Q: What does r²SCAN give for MoNi2Cu [P4/mmm] (on the lattice of MoPt2Cu) (remark: doubtful)?
A: The ⟨v$_F$⟩ is 3.379 10⁵ m/s.

Q: What does r²SCAN give for Cd$_2$BeS$_2$Te [P3m1, trigonal]?
A: The cell volume per atom is 25 Å^3/atom.

Task: estimate the r²SCAN result for rock-salt GaTe [Fm$\bar{3}$m, cubic] (+4.5% [001]/[110] shear strain).
Answer: average distance from each atom to its closest neighbor 2.931 angstrom, shortest Ga–neighbor distance in the first coordination shell 2.931 angstrom and longest Ga bond length in the first coordination shell 2.931 angstrom

Task: estimate the MACE-MPA-0 (machine-learned potential) result for RbMgCuSe2 [Cmme].
Answer: ΔH$_f$ -0.9 eV per atom

Q: What does r²SCAN give for TaCo$_2$Ni [P4/mmm, tetragonal] (at the lattice parameters of TaRh$_2$Ni) (remark: without LO-TO splitting)?
A: The highest phonon wavenumber at q = 0 (without LO–TO splitting) is 197 cm^-1.

Task: estimate the vdW-DF2 result for IrRhZnGa [F$\bar{4}$3m, cubic].
Answer: frequency of the lowest Γ-point optical mode (negative values denote imaginary frequencies) 121.2 cm^-1

Task: estimate the HSE06 result for La$_2$NiSb [Amm2, orthorhombic] (at the lattice parameters of Sc$_2$NiSb).
Answer: calculated electronic band gap 0.0 eV

Task: estimate the HSE06+D3(BJ) result for GeSe2 [C222].
Answer: cell volume per atom 25 Å^3/atom

Q: What does HSEsol give for AlNiPt$_2$ [P4/mmm, tetragonal]?
A: The calculated electronic band gap is 0.0 eV.

Q: What does PBEsol+SOC give for MgIrGa [I4mm, tetragonal]?
A: The N(E) within ~0.2 eV of E$_F$ is 0.378 states/eV per atom.

Task: estimate the PET-OMAD-S (machine-learned potential) result for La2PdIrGa4 [Amm2] (remark: doubtful: it relaxed to a cell whose proportions differ from the given one's by over 8%).
Answer: frequency of the lowest Γ-point optical mode (negative values denote imaginary frequencies) -140.7 cm^-1

Task: estimate the PBEsol result for SrMgPt$_2$Sn [I$\bar{4}$m2, tetragonal] (remark: without LO-TO splitting).
Answer: highest phonon wavenumber at q = 0 (without LO–TO splitting) 264 cm^-1